We ran r2SCAN meta-GGA on SnPb4Si3 [Amm2] (remark: doubtful: the cell and its end members may not have kept one structure) and found that its energy of mixing from Sn5Si3 and Pb5Si3 in the Amm2 structure is 36.58 meV/atom.

When Sn3Pb2Si3 [Amm2] is calculated with HSE06 hybrid DFT (remark: doubtful: the cell and its end members may not have kept one structure), the energy of mixing from Sn5Si3 and Pb5Si3 in the Amm2 structure is 16.95 meV/atom.